Calculated properties

Calculations on C at the Σ3 (112)[1-10] symmetric tilt grain boundary (coherent twin) in bcc W (1.36 solute atoms per nm²) with r²SCAN (remark: this method missed its lab check) yield an E_seg at the most stable site (reference: most stable site in bulk W, negative = bound) of -1.70 eV.